formula & symmetry & system & functional & result \\
\hline
Sc2Si4O11 & P-1 & - & r2SCAN+D3(BJ) & longest O bond length in the first coordination shell 1.816 Å \\
Na$_{2}$SeO$_{4}$ & Cmcm, #63 & - & r²SCAN & longest O bond length in the first coordination shell 1.664 Å \\
Mg$_{3}$SnSi$_{2}$O$_{8}$ & C2/m, #12 & (100) biaxial strain, ε = +2% & HSE06 & longest O bond length in the first coordination shell 1.665 Å; strain along the (100) plane normal -2.571 % \\
Ba$_{4}$NiBiO$_{8}$ & Cmmm, #65 & ε_[001] = +1.5%, uniaxial & r²SCAN & longest O bond length in the first coordination shell 2.149 Å; average transverse strain -0.362 % \\
LiMgFeO$_{3}$ & Imm2, #44 & ε_[001] = -1.5%, uniaxial & r²SCAN & longest O bond length in the first coordination shell 2.190 Å; average transverse strain 0.254 % \\
NaAs$_{3}$O$_{4}$I$_{2}$ & Amm2, #38 & under 8 GPa & HSE06 & longest O bond length in the first coordination shell 2.034 Å; change in cell volume -13.83 % \\
Te2SeSO8 & Cm & +0.5% uniaxial strain along [010] & r²SCAN & longest O bond length in the first coordination shell 2.060 Å; average transverse strain -0.088 % \\
Al$_{2}$Ti$_{2}$O$_{7}$ & C2/c, #15 & ε_[001] = +2.25%, uniaxial & r²SCAN & longest O bond length in the first coordination shell 1.936 Å; average transverse strain 0.474 % \\
Mg$_{2}$V$_{2}$O$_{7}$ & P$\bar{1}$, #2 & (001) biaxial strain, ε = +3% & HSE06 & longest O bond length in the first coordination shell 1.773 Å; strain along the (001) plane normal -2.889 % \\
Pb2SiO4 & Pnma & at 2.5 GPa & r²SCAN & longest O bond length in the first coordination shell 1.648 Å; change in cell volume -4.918 % \\
C$_{8}$H$_{12}$O$_{4}$ & P$\bar{1}$, #2 & under 4 GPa & r2SCAN+D3(BJ) & longest O bond length in the first coordination shell 1.216 Å; change in cell volume -13.33 % \\
C$_{2}$H$_{12}$N$_{12}$O$_{4}$ & C2/c, #15 & under 3 GPa & HSE06+D3 & longest O bond length in the first coordination shell 1.005 Å; change in cell volume -8.394 % \\
BiNbO$_{4}$ & P$\bar{1}$, #2 & - & r²SCAN & longest O bond length in the first coordination shell 2.368 Å \\
HfTa$_{2}$VO$_{8}$ & C222, #21 & under 6 GPa & r²SCAN & longest O bond length in the first coordination shell 2.156 Å; change in cell volume -3.557 % \\
C8H6O4S2W & P-1 & at 3 GPa & HSE06+D3 & longest O bond length in the first coordination shell 1.147 Å; change in cell volume -16.66 % \\
C$_{6}$H$_{6}$O$_{7}$ & P2$_{1}$2$_{1}$2$_{1}$, #19 & under 2 GPa & r2SCAN+D3(BJ) & longest O bond length in the first coordination shell 1.423 Å; change in cell volume -7.457 % \\
ferroelectric orthorhombic HfO$_{2}$ & - & ε_[001] = -0.75%, uniaxial & HSE06 & longest O bond length in the first coordination shell 2.246 Å; average transverse strain 0.164 % \\
C$_{32}$H$_{22}$O$_{2}$ & P2$_{1}$/c, #14 & under 2 GPa & HSE06+D3 & longest O bond length in the first coordination shell 1.364 Å; change in cell volume -11.86 % \\
Cd$_{4}$Hf$_{3}$SnO$_{12}$ & P$\bar{1}$, #2 & - & r²SCAN & longest O bond length in the first coordination shell 2.410 Å \\
FeC$_{4}$O$_{4}$ & Ibam, #72 & ε_[100] = -1%, uniaxial & r2SCAN+rVV10 & longest O bond length in the first coordination shell 1.152 Å; average transverse strain 0.137 % \\
ferroelectric orthorhombic ZrO$_{2}$ & - & - & HSE06 & longest O bond length in the first coordination shell 2.268 Å \\
C$_{4}$H$_{5}$NO$_{4}$Se & P$\bar{1}$, #2 & - & rVV10 & longest O bond length in the first coordination shell 1.635 Å \\
C$_{6}$H$_{8}$N$_{2}$O$_{2}$ & P2$_{1}$/c, #14 & (010) biaxial strain, ε = -1% & HSE06+D3 & longest O bond length in the first coordination shell 1.286 Å; strain along the (010) plane normal 0.376 % \\
K$_{2}$TlPO$_{4}$ & Imm2, #44 & (001) biaxial strain, ε = +0.75% & HSE06 & longest O bond length in the first coordination shell 1.553 Å; strain along the (001) plane normal -0.432 % \\